Computed values

the reaction H2* + Br* → HBr* + H* on Si-terminated hexagonal MoSi2(10-11)
functional: optB88-vdW//rev-vdW-DF2
remark: not checked against measurements; the surface itself rearranges
surface reaction energy ΔE, each adsorbate in its own cell: 0.81 eV

electron-impact ion-pair formation from gas-phase Hf(SiH3)Cl3 yielding HfCl3⁺ and SiH3⁻
functional: B2GP-PLYP-D3(BJ)//ωB97X-D3(BJ)
remark: not checked against measurements
thermochemical onset at 0 K: 9.22 eV